[HSE06 on r2SCAN+rVV10 geometries] polar Pca2₁ phase of Hf0.75Zr0.25O2 with 6.25 cat.% Si, σ = 0, one Hf23Zr7Si2O64 SQS supercell, coherent polarization reversal with polar/spacer layer exchange: theoretical band gap (at the transition state) = 6.16 eV
[HSE06 on r2SCAN+rVV10 geometries] lithium and yttrium co-doped ZnO, rocksalt phase, at 25% and 25% of the cation sites, respectively, fully relaxed Zn24Li12Y12O48 supercell, one special quasi-random structure (remark: this method missed its lab check): theoretical band gap (counting any defect levels) = 3.98 eV